Task: estimate the HSE06@PBE result for the (10-10) surface of 4H-ZnSe (film 10.3 angstroms in thickness).
Answer: electron affinity 3.83 eV
In experiments on ZnSe (cubic, F-43m), the electron affinity is 4.09 eV.

Q: What does rev-vdW-DF2 give for a nanosheet of monoclinic ordered Sn0.75Ge0.25O (space group P21, #4) (layer count 1) (remark: doubtful)?
A: The electron affinity is 2.97 eV.

Q: What does optB86b-vdW give for a sheet of NaGeI3 (space group P21/m) (2 layers)?
A: The electron affinity is 3.47 eV.

Task: estimate the PBE result for a nanosheet of Hf2ZrS3Se3.
Answer: electron affinity 5.07 eV

Task: estimate the r2SCAN+rVV10 result for a nanosheet of rhombohedral ReAg2Cl6 (space group R-3, #148) (2-layer).
Answer: electron affinity 5.24 eV

Task: estimate the PBEsol result for the (11-20) surface of In3AlN4 (space group P3m1) (8.6 Å film).
Answer: electron affinity 4.76 eV

Task: estimate the LDA result for the (11-20) surface of Cd2HgSeTe2 (space group P3m1) (9.0 Å film).
Answer: electron affinity 4.49 eV

Task: estimate the PBEsol result for a neutral sulfur vacancy (VS) in a sheet of WS2 (36-atom simulation cell).
Answer: electron affinity 4.37 eV

Q: What does PBE+D3(BJ) give for a nanosheet of rhombohedral BiSbS3 (space group R3m, #160) (2-layer) (remark: doubtful)?
A: The electron affinity is 5.18 eV.

Q: What does HSE06 give for the (010) surface of orthorhombic TiRuO4 (space group Cmmm, #65) (film 6.6 angstroms in thickness) (remark: doubtful: this k-mesh is coarse for a metal)?
A: The electron affinity is 5.20 eV.

Task: estimate the SCAN result for the (100) surface of monoclinic InGaO3 (film 19.0 angstroms in thickness).
Answer: electron affinity 4.70 eV

Q: What does PBEsol give for the (010) surface of monoclinic ordered Ge0.5Si0.5O2 (space group Cc, #9) (film 8.9 angstroms in thickness)?
A: The electron affinity is 5.65 eV.

Q: What does r2SCAN give for the (10-10) surface of B4 MgS (film 10.5 angstroms in thickness)?
A: The electron affinity is 2.73 eV.

Task: estimate the PBEsol result for a (100) surface slab of PaSb2 (t ≈ 9 Å, outermost Sb atoms replaced with P).
Answer: electron affinity 4.27 eV

Task: estimate the r2SCAN result for a nanosheet of α-MoO3 (space group Pnma, #62) (2-layer).
Answer: electron affinity 6.87 eV
Experiment gives MoO3 (Pnma) an electron affinity of 6.4 eV.

Q: What does PBEsol give for a neutral sulfur vacancy (VS) in a sheet of AsSbSTe2 (in-plane strain ε_xx = ε_yy = +1.5%, 35 atoms per cell) (remark: doubtful)?
A: The electron affinity is 4.95 eV.